Formula & Space group & Theory & Average volume per atom [Å³ per atom] \\
\hline
K2AuPuO6 & I4/mmm & DFT-r2SCAN & 15 \\